Ba-Sr-Mg compound Ba₂Sr₆Mg (Immm) | r2SCAN meta-GGA | formation energy: 0.06 eV/atom
Rb₃HTe (Pm3̄m) | r²SCAN + spin-orbit coupling | conduction spin splitting coefficient α: 0.00 eV Å
Pd4PtCu3 (Immm) | r2SCAN meta-GGA | unscreened plasma energy of free electrons: 4.30 eV | least unscreened plasma energy over polarisations: 3.29 eV | plasmonic quality −ε1/ε2 at 633 nm: 0.71 | sunlight absorbed by an opaque piece: 29 % | daylight through a 10 nm film: 25 % | width of hyperbolic range: 0.00 eV
LiTl₂AsF₆ (Fm3̄m) | r2SCAN meta-GGA | nearest neighbours (As–F): 2.07 Å | nearest neighbours (Li–F): 2.12 Å | nearest neighbours (Tl–F): 2.96 Å